Simulation summary

GeSb₄S₇ (P3̄m1) by r2SCAN+rVV10 => hole eff. mass (directional harmonic avg.) 0.569 m₀
Li2Ga2Se3Te (C2) by PBEsol+D3(BJ) => hole eff. mass (directional harmonic avg.) 0.392 m₀, Hill shear modulus 15.22 GPa, VRH-averaged elastic modulus E 40.60 GPa, polycrystalline Poisson's ratio ν (Hill average) 0.334, polycrystalline longitudinal sound velocity 3.663 km s⁻¹